Computed values

With r²SCAN, we obtain for cubic SrTiO3 (Pm-3m) with a 2.08% Cl fraction on the O sublattice (1.0×10²¹ cm⁻³) (periodic charge-neutral doping, pristine r2SCAN lattice constants, SOC not included) (remark: the same calculation in HSE06 missed its lab check; forms that distort the whole host were lower) a calculated bandgap shift of the undoped host with the same number of added electrons and a uniform compensating background of 0.088 eV, a Drude effective mass of the pure host with as many conduction electrons on a homogeneous positive background of 0.740 m_e and an unscreened plasma energy ħω_p of the undoped host at the same electron density in jellium of 1.40 eV.